First-principles data

[HISS] Hf4Ni2AsP in P-1: electronic density of states near the Fermi level (within about 0.4 eV) = 0.395 states/eV per atom
[BEEF-vdW] ordered TaNbSe1.5S1.5 in Pm, #6: E_form = -0.90 eV/atom